Calculated properties

crystal & symmetry & system & functional & remark & result \\
\hline
amorphous Si3N4 with surface densities of 4.3 NH2 and 4.3 NH per nm² & - & dimethylbis(methylcyclopentadienyl)hafnium adsorbed on a full inhibitor layer of acetylacetone (enol) (bound by Hacac + NH2* → C5H7O2* + NH3; 3.4 per nm²), 1.16 nm² cell & transition-state theory on HSE06-D3(BJ)//r2SCAN+rVV10 & not checked against measurements; one patch of a glass that a learned potential made; the slab has a lower form; with estimated vibrations & Arrhenius Ea for molecular desorption at 250 °C 0.68 eV; log10 of the molecular desorption rate constant in s⁻¹ at 150 °C 10.2; log10 of the molecular desorption rate constant in s⁻¹ at 250 °C 11.8; log10 of the molecular desorption rate constant in s⁻¹ at 350 °C 12.9 \\
surface-hydroxylated m-HfO2(-111) (2.3 OH_t and 2.3 OH_br per nm²) & - & C atom (bonded to H, 2 C and Ru; one of 9 alike) of intact adsorbed RuCp2, coverage 0.76 per nm² & r2SCAN ΔSCF on r2SCAN+rVV10 geometries & its lab check passed, but had no case like this & C 1s core-level binding energy (CLBE, from the surface's pre-adsorption vacuum level, aligned to one measured peak) 289.61 eV \\
(3NH2 + NH3)/AlN(0001) with one adsorbate on each top-layer Al & - & surface N atom (bonded to H, N and Al; accepting 2 H bonds from N, donating an H bond to N; level with the adsorbate-free surface's top heavy atom) beside reacted XeF2 (split into Xe (with no bond to the surface), F (with no bond to the surface) and F (on Al)), coverage 1.00 per nm² & r2SCAN ΔSCF on r2SCAN+rVV10 geometries & its lab check passed, but had no case like this; the slab has an unscreened polarization field; other products may be lower & core-hole screening contribution to the N 1s BE shift relative to the substrate signal 0.82 eV \\
4H-SiC & P63mc & Co on Si's site, 4H polytype, charge -1, spin 2, on the hexagonal site of Si, about Cs symmetry, nucleus: Si with 4 C at 1.85 to 1.90 Å, 3.07 Å from the atom with the most spin, mean of 3 alike & DD-PBE0 on HSE06 geometries & the ground state is unsure; the isotropic part lacks core polarization & ²⁹Si a_iso -5.42 MHz; anisotropic ²⁹Si hyperfine constant b (A∥ = a + 2b) -0.77 MHz \\
clean (0001) surface of ruthenium & - & reaction [C3H8N]* + Hf(NMe2)4 → NMe2* + [C3H8N]Hf(NMe2)3* (Hf(NMe2)4 = tetrakis(dimethylamido)hafnium) at a full inhibitor layer of trimethylamine (bound by NMe3 → C3H8N* + ½ H2; 3.2 per nm²), less one molecule per cell,, 1.57 nm² cell & r2SCAN+rVV10 & not checked against measurements & E(adsorbed products) − E(separated reactants) -0.39 eV \\
the gas-phase silylation MoO2F2 + SiHCl3 → MoO2(SiCl3)F + HF & - & - & ωB97M-V//ωB97X-D3(BJ) & not checked against measurements; a species has a lower, rearranged form & reaction enthalpy ΔHr (298 K) 117.9 kJ/mol; reaction Gibbs energy ΔrG at 100 °C and 1 bar 122.2 kJ/mol; reaction Gibbs energy ΔrG at 200 °C and 1 bar 124.3 kJ/mol; reaction Gibbs energy ΔrG at 300 °C and 1 bar 126.5 kJ/mol; reaction Gibbs energy ΔrG at 400 °C and 1 bar 128.8 kJ/mol \\
Y3Al5O12 garnet & - & Mg at the Al position, on the 16a site with 6 O neighbours at a mean 1.92 Å, in the growth that favours it most, with chemical potentials relative to the elements of -4.85 eV for Mg and -6.85 eV for Al & r2SCAN with HSE06 band edges & not checked against measurements & E_f(q = +1, EF = E_VBM) 1.67 eV; E_f(q = -1, EF = E_VBM) 3.04 eV; defect formation energy with EF halfway between the VBM and CBM -0.08 eV \\
amorphous Si2N2O surface terminated with 1.7 NH2, 3.4 OH and 3.4 NH groups per nm² & - & band of the O-H stretch of hydrogen-bonded OH bonded to Si (the higher in wavenumber of 2 such; one mode per cell), 1.2 nm² cell & PBEsol & one small patch, and a learned potential made the glass & average bond length for the stretching mode 0.986 Å \\
wurtzite GaN & P63mc & H in an interstitial position, charge 0, spin 1/2, about C3v symmetry, nucleus: Ga with 4 N at 1.95 to 1.98 Å and 1 H at 2.05 Å, 2.05 Å from the atom with the most spin, mean of 3 alike & r2SCAN on HSE06 geometries & this charge is never the stable one & ⁶⁹Ga quadrupole coupling constant 5.38 MHz; spin density integrated over the atom's Voronoi cell -0.002 electrons \\
MoSi2 & I4/mmm & C11b structure, under a constant hydrostatic pressure of 4 GPa, in shear on (110) along [1-11], other stresses relaxed, stress and strain counted from the hydrostatic state & RPBE & - & true shear stress at a shear strain of 1.4% 2.56 GPa; true shear stress at a shear strain of 3.5% 6.35 GPa; true shear stress at a shear strain of 7% 12.3 GPa; true shear stress at a shear strain of 10.5% 17.7 GPa; true shear stress at a shear strain of 14% 22.1 GPa; true shear stress at a shear strain of 17.5% 25.5 GPa \\
gas-phase dissociative electron attachment e⁻ + Mo(EtCp)H2 → MoH2⁻ + EtCp & - & - & PBE0-D3(BJ)//ωB97X-D3(BJ) & not checked against measurements & thermochemical reaction threshold ΔE(0 K) 2.37 eV \\
amorphous Ga-Zn-O with Ga:Zn = 1:2 & - & Zn atom (neighbours O at 1.94, 1.95 and 2.01 Å; nearest metal Zn at 2.90 Å; 3.78 Å from the defect) at an O vacancy holding one H (charge 0; as H on metal; the missing O was bonded to 1 Ga and 3 Zn; nearest metals Zn at 1.7 Å, Zn at 1.9 Å, Zn at 2.3 Å, Ga at 2.7 Å and Zn at 3.3 Å) & LAK on r2SCAN geometries & not checked against measurements; a learned potential made the glass; the isotropic part lacks core polarization; this form is never the stable one in HSE06 & zinc-67 isotropic hyperfine constant 113 MHz; zinc-67 principal hyperfine parameter A of smallest magnitude 106 MHz; ⁶⁷Zn hyperfine principal value (intermediate in magnitude) 109 MHz; principal ⁶⁷Zn hyperfine coupling constant of largest magnitude 125 MHz \\
TiSi & Pnma & B at the Si position & LAK + defect scattering theory & not checked against measurements; only the initial slope, as a whole at.% may add far less; may not be converged with the cell's size & Tr(Δρ0)/(3c) (c → 0) 6.49 μΩ cm per at.% \\
Sr(C5Me5)2 adsorbed on hydroxylated α-Al2O3(0001), with 15.3 bridging OH per nm² & - & coverage 0.73 per nm², intact & r2SCAN+rVV10 & not checked against measurements & electronic adsorption energy ΔE_ads, exothermic negative -1.19 eV \\
β-Ga2O3 & C2/m & C on O's site next to interstitial H, charge +1, at a 3-fold site of O, C1 symmetry, local vibrational mode: the 2nd highest of 4, a bend or wag of H across its bond to O & r²SCAN & - & H→D isotope shift of the defect's harmonic vibrational frequency -376.5 cm⁻¹; harmonic H/D frequency ratio with the defect's H replaced by D 1.382; Δω_harm (¹⁶O → ¹⁸O at an O site 1.04 Å from the defect H) -1.9 cm⁻¹ \\
amorphous In-Zn-O with In:Zn = 1:2 & - & In atom (neighbours O at 2.10, 2.11, 2.11, 2.12 and 2.20 Å; nearest metal Zn at 3.00 Å; 5.31 Å from the defect) at an O vacancy holding one H (charge 0; as H on metal; the missing O was bonded to 3 Zn; nearest metals Zn at 1.6 Å, Zn at 1.7 Å, Zn at 2.8 Å, Zn at 3.1 Å and In at 3.2 Å) & HSE06 on r2SCAN geometries & a learned potential made the glass; this form is never the stable one in HSE06 & s contribution to the local spin moment in the PAW sphere 0.002 electrons; p-projected spin density integrated over the atomic PAW sphere 0.000 electrons; on-site d spin population (PAW sphere) 0.000 electrons \\
MgRuSn4 & I4/mcm & r2SCAN structure & LAK + Boltzmann transport with a constant mean free path & not checked against measurements & relative resistivity change in a transverse magnetic field (orbital effect, averaged over three axes, B times mean free path of 100 T nm) 4.7 %; relative resistivity change in a transverse magnetic field (orbital effect, averaged over three axes, B times mean free path of 1000 T nm) 130 %; longitudinal orbital magnetoresistance Δρ/ρ at Bℓ = 100 T nm, averaged over three axes 1.8 %; longitudinal orbital magnetoresistance Δρ/ρ at Bℓ = 1000 T nm, averaged over three axes 20 % \\
Hf3Cu4Ge2 & P-62m & - & r²SCAN & - & lattice parameter a 6.338 Å; lattice parameter c 3.980 Å \\
reaction Ni(CH3CH(CH2)CH3)Cl* → Ni(CH3C(CH2)CH3)Cl* + H* on Al/Ni-terminated NiAl(110) & - & - & rev-vdW-DF2 & this method puts whole depositions too far uphill & reaction energy with each species adsorbed separately -0.34 eV \\
ZrO2 & P42/nmc & Mg on Zr's site, with the pure elements as reservoirs & rev-vdW-DF2 with HSE06 band edges & not checked against measurements & defect formation energy with EF halfway between the VBM and CBM 3.83 eV; preferred defect charge q with the electron chemical potential at mid-gap -2 e \\
third transition state in the aqueous cleavage of the Si-N bond of Si(NH2)2(OH)-NHSiH3 (a cluster model of silicon nitride) by F⁻ with NH4⁺ & - & 3 further explicit waters, etchant at 1 mol/L, its parts already together, associative path; at this point: H transfer & B3LYP-D4/C-PCM & - & Si(central)–N(leaving) bond length 1.742 Å; imag. freq. (abs. value) 542 cm⁻¹ \\
Σ19 (331)[1-10] symmetric tilt grain boundary in rock-salt MgO & - & - & r²SCAN & not checked against measurements & ideal fracture energy referenced to plain, relaxed crystal surfaces 4.85 J m-2; energy per unit area to cleave the defect-free crystal along the boundary planes 7.13 J m-2 \\
Si(111), with one H on each top Si atom & - & etch step (*Si)SiHF2 + HCl(g) → *SiH + SiHClF2(g) (HCl breaking the last Si-Si back bond), 1.15 nm² cell & rev-vdW-DF2//r2SCAN+rVV10 & r2SCAN+rVV10 missed its lab check on barriers & activation energy from the adsorbed state 1.31 eV; saddle-point energy relative to the separated-reactant asymptote 1.11 eV; energy barrier for the back reaction from the adsorbed product complex 2.04 eV \\
Al0.67Sc0.33N:Ti,C (layered hexagonal, planarity enforced, Ti = 4.17% of cations, C = 4.17% of anions) & - & stress-free, one quasi-random Al30Sc16Ti2C2N46 cell & r2SCAN+rVV10 & the same calculation in HSE06 missed its lab check & calculated bandgap energy (counting any defect levels) 1.43 eV \\